{"compound": "Au5In2Sb2", "space_group": "P-3m1", "method": "DFT-r2SCAN", "formation energy per atom [eV/atom]": -0.09}
{"compound": "niobium arsenide (Nb5As3)", "space_group": "Pnma", "method": "DFT-r2SCAN", "g(EF) [per eV per atom]": 0.52}
{"compound": "WAlGe", "space_group": "Fdd2", "method": "DFT-r2SCAN", "imaginary part of the interband dielectric function at 0.5 eV": 4.9, "imaginary part of the interband dielectric function at 0.75 eV": 4.0, "imaginary part of the interband dielectric function at 1 eV": 4.2, "imaginary part of the interband dielectric function at 1.25 eV": 6.1, "imaginary part of the interband dielectric function at 1.5 eV": 9.3, "imaginary part of the interband dielectric function at 2 eV": 20}
{"compound": "Ag3MnO8P2", "space_group": "P-1", "method": "r2SCAN+U", "bulk modulus [GPa]": 94}
{"compound": "rubidium antimonide (Rb2Sb3)", "space_group": "Fmmm", "method": "r2SCAN+rVV10", "dNN(Sb–Sb) [angstrom]": 2.79, "nearest-neighbour bond length d(Rb–Sb) [angstrom]": 3.83}
{"compound": "sodium manganese gallium selenide (NaMn2GaSe4)", "space_group": "Pmn21", "method": "r2SCAN+rVV10", "Se 4p-band center vs. VBM (occupied states) [eV]": -2.05}
{"compound": "calcium yttrium gallium nitride (CaY2GaN)", "space_group": "P4/mmm", "method": "DFT-r2SCAN", "average QTAIM atomic volume of Ca [Å^3]": 13.7, "average QTAIM atomic volume of Y [Å^3]": 17.5, "average QTAIM atomic volume of Ga [Å^3]": 42.6, "average QTAIM atomic volume of N [Å^3]": 16.4}
{"compound": "AgRh2F11", "space_group": "I4/mcm", "method": "DFT-r2SCAN", "formation energy per atom [eV/atom]": -1.51}